{"compound": "CoSi₂", "space_group": "Fm3̄m", "system": "Hᵢ migration, over-barrier hopping only", "method": "r²SCAN + harmonic transition-state theory", "remark": "not checked against measurements", "ratio of deuterium's diffusivity to hydrogen's (100 °C)": 0.62, "ratio of deuterium's diffusivity to hydrogen's (400 °C)": 0.67, "ratio of deuterium's diffusivity to hydrogen's (800 °C)": 0.69}